DFT results

PtAu5 (space group Cmmm)
functional: r2SCAN
states at the Fermi level per eV per atom of its element (Pt 5d): 0.33
states at the Fermi level per eV per atom of its element (Au 5d): 0.10

HfNi₂Zn (space group P6₃/mmc)
functional: r2SCAN
states at the Fermi level per eV per atom of its element (Hf 5d): 0.72
states at the Fermi level per eV per atom of its element (Ni 3d): 0.36
states at the Fermi level per eV per atom of its element (Zn 3d): 0.015

La₃Mg₅ (space group Cmmm)
functional: r2SCAN
states at the Fermi level per eV per atom of its element (La 5d): 1.47
states at the Fermi level per eV per atom of its element (La 4f): 0.12

Co₂GeNY (space group Cmcm)
functional: r2SCAN
states at the Fermi level per eV per atom of its element (Y 4d): 0.22
states at the Fermi level per eV per atom of its element (Co 3d): 0.81
states at the Fermi level per eV per atom of its element (Ge 4s): 0.026
states at the Fermi level per eV per atom of its element (Ge 4p): 0.17
states at the Fermi level per eV per atom of its element (N 2p): 0.20